Computed values

Ga1 N1, interstitial Pt, overall spin moment 0 μB when the defect charge is +4, 1 μB when it is +3 | HISS + one-dimensional multiphonon theory with HSE06 coupling (remark: one charge is never the lowest (negative U); the carrier changes its orbital on the way; the repulsion is overstated; such values missed their lab check badly, and real capture can be far faster) | direct multiphonon capture cross-section at 300 K (hole capture at charge +3): 2.9e-24 cm²
zinc-blende SiGe [F-43m], interstitial B, an ordered alloy, net spin 0 μB at charge +1 and 1 μB at charge 0, in a metastable form at charge +1 | DD-r2SCAN + one-dimensional multiphonon theory with HSE06 coupling (remark: one charge is never the lowest (negative U); from an extrapolated curve; such values missed their lab check badly, and real capture can be far faster) | direct multiphonon capture cross-section at 300 K (hole capture at charge 0): 1.5e-16 cm²